DFT results

Q: What does SCAN give for the fcc scandium (111) surface (8.1-Å-thick slab)?
A: The vacuum work function is 3.79 eV.
As measured, Sc (hcp, P63/mmc) has a work function of 3.5 eV.

Q: What does LDA give for the In₂Cu (010) surface [No. 12] (3.5-Å-thick slab)?
A: The vacuum work function is 4.13 eV.

Q: What does PBEsol give for the Hf₃Ge₂ (100) surface [No. 127] (14.2-Å-thick slab)?
A: The vacuum work function is 3.94 eV.

Task: estimate the PBE result for the Ni₂CoSi₆ (100) surface [No. 139] (5.7-Å-thick slab).
Answer: vacuum work function 5.04 eV

Task: estimate the r2SCAN result for the Ni₃FeB₄ (010) surface [No. 38] (5.7-Å-thick slab) (remark: doubtful).
Answer: vacuum work function 4.91 eV

Task: estimate the PBE result for the (010) surface of W2SiGe3 [Amm2] (4.7 Å film).
Answer: vacuum work function 4.74 eV

Task: estimate the PBE result for a film with its surfaces parallel to the (0001) planes of Sn₂Cr (~10 Å thick, outermost Cr replaced by Mo).
Answer: vacuum work function 4.22 eV

Task: estimate the PBE result for the anti-NiAs-type niobium nitride (10-10) surface (7.8-Å-thick slab).
Answer: vacuum work function 3.62 eV
When NbN (phase not stated) is measured, the work function is 3.92 eV.

Task: estimate the PBE result for the (11-20) surface of PtSeTe [P3m1] (9.8 Å film).
Answer: vacuum work function 4.68 eV

Q: What does PBEsol give for the (111) face of purple plague (AuAl₂) (13.9-Å-thick slab)?
A: The vacuum work function is 4.32 eV.

Task: estimate the LDA result for the Zn₃MgO₄ (010) surface [No. 38] (3.8-Å-thick slab) (remark: doubtful: the cell's symmetry or starting geometry may have kept it from a lower structure).
Answer: vacuum work function 5.90 eV

Task: estimate the PBE result for the β1-AlCu₃ (110) surface [No. 225] (8.3-Å-thick slab).
Answer: vacuum work function 4.64 eV

Q: What does PBEsol give for the WTaGe₄ (100) surface [No. 65] (4.7-Å-thick slab)?
A: The vacuum work function is 4.53 eV.

Task: estimate the PBEsol result for the L12 Ni₃Fe (111) surface [No. 221] (6.0-Å-thick slab).
Answer: vacuum work function 5.18 eV

Task: estimate the PBEsol result for the GaInPt (110) surface [No. 216] (10.9-Å-thick slab).
Answer: vacuum work function 4.46 eV

Q: What does LDA give for the hexagonal diamond tin (0001) surface [No. 194] (15.1 Å thick hydrogen-passivated film) (remark: doubtful)?
A: The vacuum work function is 4.44 eV.